| formula | symmetry | case | method | remark | energy of the pair relative to the two isolated defects [eV] |
|---|---|---|---|---|---|
| Al₇Ga₇O₁₂F₂ | R-3, no. 148 | distant dopant pair | HSE06 | doubtful: it includes the strain energy of another functional's geometry | 0.245 |
| Ta₆GeSe₁₁ | P-62m, no. 189 | two solute atoms near each other | LDA | doubtful: it includes the strain energy of another functional's geometry | -0.456 |
| GaAl₅Pt₈Ca₄Si₂ | Cmm2, no. 35 | distant dopant pair | MACE-MPA-0 (machine-learned potential) | - | -0.002 |
| Mg₁₂CSe₁₁ | P1, no. 1 | two solute atoms near each other | HSE06 | doubtful: it includes the strain energy of another functional's geometry | -1.245 |
| In₈Hf₅Y | Cmmm, no. 65 | two solute atoms near each other | PET-OMat-S (machine-learned potential) | doubtful: the result may have an error that comes from the set-up or the analysis | -0.298 |
| Ag9Ga2Sn16 | I4mm | middle pair | r²SCAN+SOC | doubtful: it includes the strain energy of another functional's geometry | 0.014 |
| Sn3Ge6Si14P | P1 | far pair | PET-OMat-S (machine-learned potential) | - | 0.628 |
| MoZr₅Hf₂C₄N₄ | Fmm2, no. 42 | two solute atoms near each other | PET-OMAD-S (machine-learned potential) | - | 0.595 |
| Hf2Sn2Ge4SO15 | Cm | middle pair | PBEsol | - | -0.290 |
| V₇Nb₇Ta₇C₁₂P₂ | P1, no. 1 | pair arrangement: intermediate | SG4 | doubtful: it includes the strain energy of another functional's geometry | 0.002 |
| In₈AlAs₉ | Cm, no. 8 | two solute atoms near each other | PBEsol | - | -0.002 |
| Ni7PdPt8 | Fmmm | close pair | HSE06 | doubtful: it includes the strain energy of another functional's geometry | -0.005 |
| Bi₂Cd₉Mg₆Se₁₃ | Cm, no. 8 | pair arrangement: intermediate | BEEF-vdW | doubtful: it includes the strain energy of another functional's geometry | -0.041 |
| ZnNb₆BaO₉ | Cm, no. 8 | two solute atoms near each other | r2SCAN | doubtful: the reference from which the result counts may be unsound | -0.509 |
| Ir₄TiHf₇ | Cm, no. 8 | distant dopant pair | HSE06 | doubtful: it includes the strain energy of another functional's geometry | -0.475 |
| In8PoS7Se4 | P1 | middle pair | MS1 | doubtful: it includes the strain energy of another functional's geometry | 0.010 |
| Al₉Ga₁₂Ge₂P₁₉ | P3, no. 143 | distant dopant pair | PBEsol | doubtful | -0.109 |
| LuSr₅O₁₂ | Cm, no. 8 | two solute atoms near each other | PBEsol | doubtful | -0.529 |
| Sn₆Ti₃S₆P₂Se₁₀ | Cm, no. 8 | distant dopant pair | r²SCAN+D3(BJ) | doubtful: it includes the strain energy of another functional's geometry | -0.556 |
| Ga8BiSe7 | Aem2 | far pair | PET-OMat-S+D3(BJ) (machine-learned potential) | doubtful: the cell, or its vacuum, may be too small for this result | -0.032 |
| K3Cd3OCl8 | P1 | middle pair | HSE06 | doubtful: it includes the strain energy of another functional's geometry | 0.068 |
| Sn₉Cu₁₀Cd₂Au₃La₆ | C2, no. 5 | pair arrangement: intermediate | r²SCAN+SOC | doubtful: it includes the strain energy of another functional's geometry | -0.053 |
| CdTa₅Se₁₂ | Cm, no. 8 | pair arrangement: intermediate | OFR2 | doubtful: it includes the strain energy of another functional's geometry | -0.244 |
| Se18S8I | P1 | far pair | r²SCAN+rVV10 | doubtful: it includes the strain energy of another functional's geometry | -0.264 |